| formula | space group | theory | static refractive index n(0) | high-frequency dielectric constant | refractive index at 589 nm | Δn(λ → ∞) | birefringence value (Δn) at λ = 589 nm | ν_d |
|---|---|---|---|---|---|---|---|---|
| NaCmMo2O8 | I-4, tetragonal | r2SCAN shifted to the HSE06 gap | 2.09 | 4.36 | 2.14 | 0.063 | 0.068 | 29 |